Computed values

According to r2SCAN+rVV10 on rescaled rev-vdW-DF2 geometries, subsurface C interstitial in TiN(100) (1.4 C atoms/nm², most stable site up to 2.15 Å deep) (remark: the same calculation in rev-vdW-DF2 missed its lab check on pure metals; a host atom moved far off its site; reference state: run without spin, though it may be magnetic) has an energy with respect to surface-adsorbed C of -0.69 eV.